hexagonal thulium trihydride (#194), titanium substituting for thulium (Ti_Tm), substituted fraction x = 1/6
functional: DFT-PBEsol
lattice constant a: 3.486 Å
lattice constant c: 6.290 Å
mean distance from the doped site to its 11 nearest neighbours: 1.973 Å
change in volume per atom: -5.898 %

orthorhombic LiCaSb (#62), nickel substituting for lithium (Ni_Li), substituted fraction x = 1/8
functional: DFT-r2SCAN
lattice constant a: 7.612 Å
lattice constant b: 4.633 Å
lattice constant c: 8.223 Å
mean distance from the doped site to its 4 nearest neighbours: 2.756 Å
change in volume per atom: -1.971 %